Calculated properties

formula; space group; case; method; result
monoclinic BHf₃Se₃; P2₁/m; -; r²SCAN; "Hf 5d contribution to N(EF) in states per eV per Hf atom 0.38; B 2p contribution to N(EF) in states per eV per B atom 0.064; Se 4p contribution to N(EF) in states per eV per Se atom 0.084"
tetragonal CaSn₂Sr₂; P4/mbm; -; r²SCAN; "m(Sr) 0.04 μB; m(Ca) 0.07 μB"
triclinic C₈H₁₈Cu₃N₁₂O₆S₂; P-1; -; r²SCAN+rVV10; "linear pressure coefficient of Eg -103 meV/GPa; calculated bandgap volume deformation potential αV 1.36 eV; calculated direct band gap deformation potential ∂Eg,dir/∂ln V 1.72 eV; fractional change in magnetic moment per fractional change in volume 0.02; bulk modulus under hydrostatic loading 13.2 GPa"
NaAg2GeF8; P2/m; -; r²SCAN+rVV10; maximum local spin magnetic moment μ_spin within a sphere 0.30 μB
TbRh3B; Pm-3m; -; r²SCAN; "elastic stiffness constant C11 363 GPa; elastic stiffness constant C12 112 GPa; elastic stiffness constant C44 75.5 GPa"
Tb3CuSnS7; P63; -; r²SCAN; "5d-projected electron count per Tb site in the occupied bands 1.8; 3d-projected electron count per Cu site in the occupied bands 9.7; Cu 3d-band center vs. VBM (occupied states) -1.72 eV; 5s-projected electron count per Sn site in the occupied bands 1.2; Sn 5s-band center vs. VBM (occupied states) -8.71 eV; 5p-projected electron count per Sn site in the occupied bands 1.9"
monoclinic AgLa₂Ru; P2/m; -; r²SCAN; "Im ε_inter at ħω = 0.5 eV 27; Im ε_inter at ħω = 0.75 eV 27; Im ε_inter at ħω = 1 eV 22; Im ε_inter at ħω = 1.25 eV 27; Im ε_inter at ħω = 1.5 eV 31; Im ε_inter at ħω = 2 eV 25"
cubic F₁₂KRb₄Zn₃; Im-3m; -; HSE; calculated band gap in one spin channel 7.66 eV
orthorhombic AlGa₂Sc₈; Immm; -; r²SCAN; heat of formation -0.3 eV atom⁻¹
trigonal CSc₂; P-31m; -; r²SCAN; avg. spin mag. moment per Sc integration sphere 0.03 μB
trigonal Ca₃Ga₃Ge₃O₁₄; P321; -; r²SCAN; "4s-projected electron count per Ga site in the occupied bands 0.5; DOS-weighted average of E − EF over occupied Ga 4s states -5.45 eV; 4p-projected electron count per Ga site in the occupied bands 0.8; DOS-weighted average of E − EF over occupied Ga 4p states -3.29 eV; 4s-projected electron count per Ge site in the occupied bands 0.6; DOS-weighted average of E − EF over occupied Ge 4s states -6.75 eV"
orthorhombic AsLi₂NaS₄; Pmn2₁; -; r²SCAN shifted to the HSE06 gap; "refractive index n along [100] at λ = 589 nm 2.14; refractive index along the b axis at 589 nm 2.15; refractive index nc at 589 nm 2.13"
La6GaSb2; P-62m; -; r²SCAN+rVV10; cell volume per atom 33 Å³/atom
monoclinic AtBrGa₂; C2/m; -; r²SCAN+rVV10; "hole density-of-states effective mass 0.75 m₀; effective density of states in the valence band at 300 K 1.6e+19 per cm³; energy separation between the two highest valence bands 0.38 eV"
K2IrCl4F2; C2/m; -; r²SCAN; heat of formation -1.7 eV atom⁻¹
LaAsSe; Cmce; -; r²SCAN+rVV10; "reflectance at a wavelength of 450 nm 36 %; reflectance at a wavelength of 550 nm 34 %; reflectance at a wavelength of 633 nm 38 %; reflectance at a wavelength of 650 nm 38 %"
triclinic C₁₃H₁₂N₂O; P-1; -; r²SCAN+rVV10 shifted to the HSE06 gap; "energy at which direct absorption first reaches 1 per micrometre 4.19 eV; calculated absorption onset relative to the band gap 0.02 eV; energy at which direct absorption first reaches 10 per micrometre 4.28 eV; coefficient of direct absorption for 589 nm light 0.00 per μm; ideal PCE at 0.5 μm absorber thickness (direct transitions only) 0.0 %"
cubic Ga₇Pt₃; Im-3m; -; r²SCAN; minimum platinum–gallium bond distance d_min 2.57 angstrom
Sr3Ca4Ag4; Immm; -; r²SCAN; "mean Sr Bader volume 24.4 Å^3; mean Ca Bader volume 19.9 Å^3; mean Ag Bader volume 52.7 Å^3"
Sc8Cu2Zn; C2/m; -; r²SCAN; cell volume per atom 21 Å³/atom
monoclinic Ge₂IrSr₂; C2/m; Ir-193 Mossbauer data; r²SCAN; Ir isomer shift relative to Ir metal 0.49 mm/s
monoclinic Na₄NiO₆Ru; C2; -; r²SCAN+U; "formation energy relative to the convex hull 25 meV/atom; mass density 4.45 g/cm3"
orthorhombic Ba₂InS₅Zr; Cmc2₁; -; r²SCAN+rVV10; "indium electric field gradient (Vzz) 13.8 ×10²¹ V/m²; electric field gradient asymmetry η at the indium nucleus 0.70; magnitude of the In quadrupole coupling constant 258 MHz; max. NQR freq. (In) 41.3 MHz; zirconium electric field gradient (Vzz) 5.27 ×10²¹ V/m²; electric field gradient asymmetry η at the zirconium nucleus 0.29"
tetragonal CaRh₂Sn₂; I4/mmm; -; r²SCAN; "mean Ca Bader volume 15.0 Å^3; mean Rh Bader volume 22.3 Å^3; mean Sn Bader volume 24.4 Å^3"